1. LaRh₃B (Pm3̄m): r²SCAN log moment slope with log volume 4.34, hydrostatic bulk modulus 176 GPa
2. MnFeB (Pnma): r²SCAN log moment slope with log volume 0.83, hydrostatic bulk modulus 217 GPa
3. TaVCSe2 (P3m1): r2SCAN+rVV10 log moment slope with log volume 9.08, hydrostatic bulk modulus 52.7 GPa
4. TiVRh (Cmmm): r²SCAN log moment slope with log volume 4.33, hydrostatic bulk modulus 168 GPa
5. La₄SiSbN (Cmcm): r2SCAN+rVV10 log moment slope with log volume 1.17, hydrostatic bulk modulus 66.3 GPa
6. CaCo (R-3m): r2SCAN+rVV10 log moment slope with log volume 0.68, hydrostatic bulk modulus 32.6 GPa
7. Mg₃FePt₁₂ (P4/mmm): r²SCAN log moment slope with log volume 0.78, hydrostatic bulk modulus 214 GPa
8. La₁₅MgIn₄ (P4/mmm): r²SCAN log moment slope with log volume 24.3, hydrostatic bulk modulus 33.5 GPa